low quartz (O2Si), magnesium–boron defect pair (MgSi–BSi), charge -2, spin 1/2, about C1 symmetry, nucleus: O with 1 B at 1.46 Å and 1 Si at 1.59 Å, 2.31 Å from the atom with the most spin by r²SCAN on HSE06 geometries (remark: in a test radical the isotropic part was over 25% off the all-electron value) -> isotropic ¹⁷O hyperfine coupling a -5.79 MHz, axial ¹⁷O hyperfine coupling b (A∥ = a + 2b) -12.0 MHz